Calculated properties

According to r²SCAN+D3(BJ), tetragonal RbScF2Cl2 in P4/mmm has a static dielectric constant ε_0 of 6.9.

At the GGA-PBEsol level, scheelite-type LuVO4 in I41/a (-2.4% biaxial strain in the (110) plane) shows a static dielectric constant ε_0 of 17.8.

According to GGA-PBEsol, triclinic LaYO4 in P1 has a static dielectric constant ε_0 of 15.0.

At the r²SCAN level, Cs2SnP2 in Ibam shows a static dielectric constant ε_0 of 10.5.